{"formula": "amorphous indium gallium zinc oxide with an atomic ratio of In:Ga:Zn = 2:3:1", "case": "102 O atoms, quenched structure 7, no defects", "xc": "r2SCAN", "remark": "such values missed their lab check; a learned potential made the glass", "mean size of the quadrupole coupling C_Q of ¹⁷O (over all) [MHz]": 4.23, "mean size of the quadrupole coupling C_Q of ¹⁷O (over the 3 bonded to 2 metals) [MHz]": 4.98, "mean size of the quadrupole coupling C_Q of ¹⁷O (over the 69 bonded to 3 metals) [MHz]": 4.83, "mean size of the quadrupole coupling C_Q of ¹⁷O (over the 30 bonded to 4 metals) [MHz]": 2.80}